[r2SCAN meta-GGA] AgMg₆GaSe₈ (P4̄2m): mean atomic volume = 26 Å3/atom